body-centered cubic Mo, at 10 gigapascals by DFT (PBEsol) => electron mean free path at 300 K 13.58 nm
kotulskite (PdTe) in P6_3/mmc by DFT (r2SCAN) (remark: doubtful) => electron mean free path at 300 K 4.802 nm
BaZn in Pm-3m by DFT (PBEsol) => electron mean free path at 300 K 5.580 nm
L12 ScAl3, fixed ScGa3 cell by DFT (r2SCAN) => electron mean free path at 300 K 23.29 nm
fcc Zr by DFT (PBEsol) => electron mean free path at 300 K 1.960 nm
face-centered cubic Ti by DFT (PBEsol) => electron mean free path at 300 K 1.627 nm